{"formula": "Al5InP2As4", "sg": "Pm, No. 6", "case": "neutral v_As (site 3 of 4), pure-element reservoirs, 24-atom supercell", "xc": "PBEsol", "formation enthalpy [eV]": 3.07}
{"formula": "Al2HfMg", "sg": "P4/mmm, No. 123", "case": "neutral v_Al, pure-element reservoirs, 32-atom supercell", "xc": "r2SCAN+rVV10+SOC", "remark": "doubtful", "formation enthalpy [eV]": 2.05}
{"formula": "Ti2ScLiO6", "sg": "R3, No. 146", "case": "neutral Sc_Li, pure-element reservoirs, 40-atom supercell", "xc": "SevenNet-0 (machine-learned potential)", "formation enthalpy [eV]": -2.01}
{"formula": "NbSnS2Se2", "sg": "P-3m1", "case": "neutral S-on-Se antisite, 24-atom cell, from the pure elements", "xc": "rVV10", "formation enthalpy [eV]": -0.48}
{"formula": "Pb3MgS3Se", "sg": "P1, No. 1", "case": "neutral v_Pb (site 2 of 3), pure-element reservoirs, 32-atom supercell", "xc": "optB86b-vdW", "remark": "doubtful: it includes the strain energy of another functional's geometry", "formation enthalpy [eV]": 2.44}
{"formula": "PtRhV2", "sg": "Cmmm, No. 65", "case": "neutral Pt_Rh, pure-element reservoirs, 32-atom supercell", "xc": "optPBE-vdW", "remark": "doubtful: it includes the strain energy of another functional's geometry", "formation enthalpy [eV]": -0.35}
{"formula": "Fr2Se3", "sg": "Cc, No. 9", "case": "neutral v_Fr (7-fold site), 30-atom simulation cell, Se-rich chemical potentials", "xc": "HSE06", "remark": "doubtful: it includes the strain energy of another functional's geometry", "formation enthalpy [eV]": 0.59}
{"formula": "SbTe5", "sg": "P2/m", "case": "neutral Te vacancy (next to 6 Te), 48-atom cell, Sb-rich", "xc": "MS0", "remark": "doubtful: it includes the strain energy of another functional's geometry", "formation enthalpy [eV]": 0.91}
{"formula": "Al8Sc3La", "sg": "Cm, No. 8", "case": "neutral v_Sc (next to 12 Al and 4 Sc), pure-element reservoirs, 36-atom supercell", "xc": "PBEsol", "formation enthalpy [eV]": 2.63}
{"formula": "Zr2Zn3Al3", "sg": "Pmmm", "case": "neutral Zr-on-Zn antisite (next to 4 Al, 4 Zn and 4 Zr), 32-atom cell, from the pure elements", "xc": "PET-OMAD-S (machine-learned potential)", "formation enthalpy [eV]": 1.17}
{"formula": "AlIn3P2Sb2", "sg": "Amm2, No. 38", "case": "neutral P_Sb (next to 4 In), pure-element reservoirs, 32-atom supercell", "xc": "r2SCAN+SOC", "remark": "doubtful: it includes the strain energy of another functional's geometry", "formation enthalpy [eV]": -0.63}
{"formula": "SrAg2SeTe", "sg": "P3m1", "case": "neutral Te-on-Se antisite, 30-atom cell, from the pure elements", "xc": "LDA", "remark": "doubtful: it includes the strain energy of another functional's geometry", "formation enthalpy [eV]": 0.26}